Calculated properties

Within PET-MAD-S 1.6 (machine-learned potential), Zn substituting for Al (site 2 of 2) in GaAlN2 (P3m1) (1 in 8) is found to have an energy of substitution of 4.05 eV.

C-site P in NbMoCN (P6$_{3}$mc, hexagonal) (1 out of 8) was studied in PET-OMat-S (machine-learned potential), where its energy of substitution equals 0.79 eV.

Within r²SCAN+rVV10, O-site Cl (site 3 of 4) in ZrHf$_{3}$O$_{8}$ (P2/m, monoclinic) (1 out of 16) (remark: doubtful: it includes the strain energy of another functional's geometry) is found to have an energy of substitution of 4.67 eV.

Within GGA-PBEsol, La-site Ba in LaVGe$_{3}$ (P6$_{3}$/mmc, hexagonal) (1 out of 6) is found to have an energy of substitution of 1.11 eV.

Vanadium-site Ta in rutile vanadium dioxide (1 out of 8) was studied in GGA-PBEsol (remark: doubtful), where its energy of substitution equals -1.55 eV.

Sn-site Ti in SnSiO$_{4}$ (P$\bar{4}$2$_{1}$m, tetragonal) (1 out of 4) was studied in GGA-PBE (remark: doubtful: it includes the strain energy of another functional's geometry), where its energy of substitution equals -4.18 eV.

Ga-site Cd in CuPt-ordered GaAlAs$_{2}$ (1 out of 7) was studied in GGA-PBE (remark: doubtful: it includes the strain energy of another functional's geometry), where its energy of substitution equals 1.18 eV.

Within PET-MAD-S 1.6 (machine-learned potential), Sc-site Nb in ScHf$_{5}$ (P$\bar{6}$2m, hexagonal) (1 out of 6) is found to have an energy of substitution of 0.55 eV.

S-site Sb (next to 3 Ta) in TaMoS$_{4}$ (P$\bar{6}$m2, hexagonal) (1 out of 16) was studied in optB86b-vdW (remark: doubtful: it includes the strain energy of another functional's geometry), where its energy of substitution equals 2.43 eV.

Ge-site In (site 2 of 2) in Ge$_{3}$Si$_{3}$N$_{8}$ (C2, monoclinic) (1 out of 6) was studied in MACE-MPA-0 (machine-learned potential), where its energy of substitution equals 1.93 eV.

Within GGA-PBEsol, Ag substituting for Co (16-fold site) in Co (Fd-3m) (1 in 24) is found to have an energy of substitution of 0.68 eV.

Within GGA-PBE, Sn substituting for Pb in Li2PbGeSe4 (I-4) (1 in 4) (remark: doubtful: it includes the strain energy of another functional's geometry) is found to have an energy of substitution of 0.36 eV.